Within HSE06-D3//r²SCAN+rVV10, SiH(NMe2)3 adsorbed on bare monoclinic HfO2(001) (coverage 0.95 per nm², reacted: split into SiC4H13N2 (on Hf and O) and C2H6N (on Hf), 1 Si-N bond opened) (remark: not checked against measurements; the surface is metastable, as it has a lower form; other products may be lower) is found to have an adsorption energy with surface reaction, referenced to the gas-phase molecule (exothermic negative) of -3.58 eV.
The band of the antisymmetric deformation of SnH3 bonded to Si (2 modes per cell) at the reacting site after the step SnH4(g) → SnH3* + H* (at two bonded surface atoms (bare Si and bare Si)) on otherwise hydrogen-covered silicon (110) face (lateral cell size 1.3 nm²) was studied in r²SCAN+rVV10 (remark: not checked against measurements; the product may have lower forms), where its out-of-plane IR intensity per cell equals 3.0 km/mol.
an additional N atom in a-Ta50Si20N30 (single-cell result, rate-determining transition state of the easiest path percolating through the periodic cell, local environment Si 1.69, Ta 1.98, Ta 2.05 Å, without zero-point energy) was studied in RPBE on rescaled r²SCAN geometries (remark: not checked against measurements; exchange with the host's own atoms wasn't searched, and may be easier; for H in metallic glasses such barriers are mostly above the measured ones; a learned potential made the glass), where its activation energy of permeability (per atom, from N2 gas) equals 1.23 eV and its energy barrier to diffusion E_diff equals 2.29 eV.
S on O's site in rutile SnO2 (P42/mnm) (net spin 1 μB at charge +1 and 0 μB at charge 0) was studied in HISS (remark: one charge is never the lowest (negative U); such values missed their lab check), where its E(q = +1, Req of q = 0) − E(q = +1, Req of q = +1) equals 0.94 eV, its Huang–Rhys factor on the q = +1 potential energy surface, starting from the q = 0 structure equals 28, its 1D effective phonon energy ħΩ, charge +1, +1/0 CCD equals 27 meV, its E(q = 0, Req of q = +1) − E(q = 0, Req of q = 0) equals 0.94 eV, its Huang–Rhys factor on the q = 0 potential energy surface, starting from the q = +1 structure equals 29 and its 1D effective phonon energy ħΩ, charge 0, +1/0 CCD equals 25 meV.
Within rev-vdW-DF2, the reaction dmap* → CH3CHCH2N(CH3)CH3* + O* on Ni/Si-terminated NiSi(010) (axes b < a < c) (dmap: 1-dimethylamino-2-propoxide) (remark: this method missed its lab check) is found to have a reaction barrier measured from the adsorbed reactant of 1.36 eV.
Within r²SCAN-D4/SMD//B3LYP-D4 with no outer waters, the aqueous conversion of [Ce(C6H5O7)(OH)(H2O)4] (square antiprismatic, singlet, ligand bound by 1 alcohol O and 2 carboxyl O, protonated at carboxyl O) to [Ce(C6H5O7)(OH)(H2O)3] (capped octahedral, singlet, ligand bound by 1 alcohol O and 2 carboxyl O, protonated at carboxyl O) (balanced by liquid water; ligand, in any protonation state: citrate) (remark: not checked against measurements) is found to have a Gibbs energy change under standard-state conditions at 25 °C of 2.3 kJ mol⁻¹.
Within PBEsol ΔSCF on HSE06 geometries, an O atom (bonded to 3 Hf at 2.09 to 2.34 Å and 1 In at 2.38 Å; 2.5 Å from the defect's centre; 0.5 Å into the amorphous HfO2 from the interface) at an O vacancy (charge +2; 2.0 Å into the amorphous HfO2 from the interface) in a stack of amorphous HfO2 on amorphous InGa3Zn2O8 (remark: atoms' shifts narrowly missed their lab check; one small model of the interface) is found to have a ΔBE(O 1s) vs. the interior mean of defect-free amorphous HfO2 of 1.21 eV, an initial-state component of the O 1s binding-energy shift, referenced to the average peak position inside the pristine a-HfO2 of 1.33 eV and an O 1s binding energy shift arising from final-state effects, relative to the average line inside the amorphous HfO2 in the absence of the defect of -0.12 eV.
gaseous TiCl3(StBu) (name: (tert-butanethiolato)trichlorotitanium) was studied in G0W0@ωB97X-D3(BJ)//ωB97X-D3(BJ) (remark: not checked against measurements), where its ionisation energy of occupied level 13, counted from the highest, degenerate levels grouped equals 14.4 eV, its ionisation energy of occupied level 14, counted from the highest, degenerate levels grouped equals 15.8 eV, its ionisation energy of occupied level 15, counted from the highest, degenerate levels grouped equals 18.3 eV, its ionisation energy of occupied level 16, counted from the highest, degenerate levels grouped equals 22.1 eV, its ionisation energy of occupied level 17, counted from the highest, degenerate levels grouped equals 22.7 eV and its ionisation energy of occupied level 18, counted from the highest, degenerate levels grouped equals 22.8 eV.
the fluorine-on-oxygen substitutional defect in amorphous indium-gallium-zinc oxide (In:Ga:Zn molar ratio of 2:3:1) (at the oxygen site bound to gallium at 1.86 and 1.87 Å and to indium at 2.30 Å before defect formation) was studied in HISS (remark: a learned potential made the glass; not checked against measurements; one site in one model; includes a lasting rearrangement of the glass), where its Fermi level, counted upwards from the conduction band minimum, at which the ion takes two electrons and parts into a neutral O vacancy and a distant ion (charge +1) equals 0.31 eV.
the Si_Hf substitution in the TiN(001)/amorphous HfO2/TiN(001) sandwich (interface 1, a-HfO2 side, 3.1 Å from the electrode's outermost atomic plane, N_1O_5-coordinated site, 8.6×10¹³/cm²) was studied in DFT-HSE06 (remark: one site in one model; the defect moves or rebonds away from this site; includes a wider rearrangement of the stack; only its sign was checked against measurements), where its electron Schottky barrier shift (positive if the effective work function rises) equals -0.11 eV.
Within PBEsol ΔSCF on r²SCAN+rVV10 geometries, an O atom (bonded to H and O, and to Si of the surface) of intact adsorbed H2O2 on bare Si0.5Ge0.5(100), with buckled dimers (p(2×2)) (coverage 0.82 per nm²) (remark: not checked against measurements; one random arrangement of the alloy; at best metastable, as a reacted form is lower; less sure, as electrons probably drifted into a level that the hole pulls down) is found to have an O 1s binding energy shift relative to the O atom bonded to H and O in gas-phase H2O2 of -1.89 eV.
Palladium at an interstitial site in alpha-tellurium dioxide was studied in DFT-r2SCAN, where its shortest Pd–O separation, defect charge +4 equals 1.94 Å, its shortest Pd–O separation, defect charge +3 equals 1.96 Å, its shortest Pd–O separation, defect charge +2 equals 1.98 Å, its shortest Pd–O separation, defect charge +1 equals 2.06 Å and its shortest Pd–O separation, defect charge 0 equals 2.00 Å.
a Si dangling bond (backed by three Si) near the interface of Si2N2O on Si(001) (1.0 Å into the Si from interface 2, total charge 0, reaction: Si• + HF → Si-F + H) was studied in r²SCAN+rVV10 (remark: one path at one site in one model; not checked against measurements), where its reaction energy at infinite separation of reactants and products equals 0.41 eV.
H_i in the interface region of Al2O3 on As-terminated GaAs(001) (4.4 Å into the amorphous Al2O3 from interface 1, the upper As-terminated (001) face of GaAs against Al2O3, bonded to 1 O at charge +1, bonded to 1 Al at charge -1) was studied in DFT-HSE06 (remark: one site in one model; its depth differs with its charge; this method missed its lab check; includes rebonding), where its mass-weighted structural difference between the equilibrium geometries in charge states +1 and -1 equals 11.8 amu^½ Å.
the elementary step HCOOH* + F* → HCOO* + HF* on Pt(111) was studied in r²SCAN+rVV10//rev-vdW-DF2 (remark: the same calculation in rev-vdW-DF2 missed its lab check; a lower minimum lies just before the saddle; the top lies below the separated reactants or products), where its transition-state energy relative to the separately adsorbed reactants equals -0.33 eV.
a single phosphorus adatom supported on monolayer ZrS2 in the 1T phase was studied in transition-state theory on PBEsol with r²SCAN+rVV10's prefactor (remark: the same calculation in r2SCAN+rVV10 missed its lab check on barriers), where its k_hop per path along the easiest direction (T = 25 °C) equals 340000 s⁻¹, its k_hop per path along the easiest direction (T = 100 °C) equals 7.8e+06 s⁻¹, its k_hop per path along the easiest direction (T = 250 °C) equals 2.7e+08 s⁻¹ and its k_hop per path along the easiest direction (T = 400 °C) equals 2e+09 s⁻¹.